Simulation summary

We ran DFT-r2SCAN on an O vacancy with added F near the interface of amorphous Al2O3 on bixbyite In2O3(001) (0.0 Å into the amorphous Al2O3 from interface 2) (remark: one site in one model; shallow levels aren't counted) and found that its stable charge across the gap of bixbyite In2O3 is 1 e.